{"compound": "W2MoSe6", "space_group": "P-6m2", "system": "-1.5% (0001) biaxial strain", "method": "r2SCAN+D3(BJ)", "orientationally averaged effective hole mass (harmonic average) [m0]": 1.014, "strain energy [meV per atom]": 7.222, "mean in-plane normal stress in the tension-positive convention [GPa]": -3.647}
{"compound": "CaBi3Fe3TiO12", "space_group": "R3", "method": "HSE06 hybrid DFT", "total magnetic moment per atom [Bohr magnetons per atom]": 0.75}